Computed values

Q: What does DFT (r2SCAN) give for Al4 Cr1 Fe5 (P4/mmm, No. 123) (remark: doubtful: the cell isn't fully relaxed)?
A: The magnetic moment is 0.19 μB/atom.

Q: What does rVV10 give for hexagonal Sb$_2$Te (P-3m1, No. 164) (-1.5% uniaxial strain along [11-20])?
A: The density of states within about 0.2 eV of the Fermi level is 0.069 states/eV per atom, the energy relative to the unstrained cell is 1.218 meV/atom and the uniaxial stress, positive in tension is -0.704 GPa.

Task: estimate the hybrid DFT (HSE06) result for Li2BaCrO4 (I-42m).
Answer: elastic constant C44 25.14 GPa, largest spin moment on one atom 1.651 μB, Poisson's ratio (Hill average) 0.331, longitudinal speed of sound in a polycrystal 5.383 km/s, transverse speed of sound in a polycrystal 2.708 km/s and elastic Debye temperature 385.0 K

Q: What does DFT (r2SCAN) give for Ga1 Mn8 (I4/mmm, No. 139) (remark: doubtful: a missing or small moment may come from starting with too little spin, or none)?
A: The density is 8.651 g/cm³, the mean distance to the nearest neighbour is 2.355 Å, the lattice constant a is 7.441 Å, the lattice constant c is 3.530 Å and the mean distance from the Mn site to its 12 nearest neighbours is 2.478 Å.

Task: estimate the DFT (r2SCAN) result for Nb3VAu2 (C2/m).
Answer: density 11.87 g/cm³, mean distance to the nearest neighbour 2.743 Å, lattice constant a 8.547 Å, lattice constant b 6.986 Å, lattice constant c 7.099 Å and β of the conventional cell 107.1 °

Q: What does hybrid DFT (HSE06) give for Ag1 Al5 Co4 (P4/mmm, No. 123) (remark: doubtful)?
A: The formation energy is -0.41 eV/atom.

Task: estimate the DFT (r2SCAN) result for Ti2NbTe4 (C2/m) (+0.75% biaxial strain in the (001) plane).
Answer: density of states within about 0.2 eV of the Fermi level 0.663 states/eV per atom, spin polarisation near the Fermi level 25.30 % and largest spin moment on one atom 0.650 μB

Q: What does DFT (r2SCAN) give for Au4 Zr1 (I4/m, No. 87)?
A: The density of states within about 0.2 eV of the Fermi level is 0.353 states/eV per atom.

Task: estimate the CHGNet 0.3.0 (machine-learned potential) result for Cu2 Ni1 (C2/m, No. 12) (at 16 GPa).
Answer: volume 10.5 Å³/atom

Task: estimate the WC result for Ag3 Fe1 (Pm-3m, No. 221) (remark: not the ground state).
Answer: density of states within about 0.2 eV of the Fermi level 1.559 states/eV per atom, mean Fermi velocity 2.114 10⁵ m/s, spin polarisation near the Fermi level -78.52 %, largest spin moment on one atom 3.029 μB, shear modulus (Hill average) 13.60 GPa and Young's modulus (Hill average) 39.32 GPa

Q: What does MS0 give for Al3 Ni2 Ta1 (P4/mmm, No. 123)?
A: The theoretical band gap is 0.00 eV.

Q: What does OFR2 give for Al6N2P3Sb (Pm)?
A: The density of states within about 0.4 eV of the Fermi level is 0.085 states/eV per atom.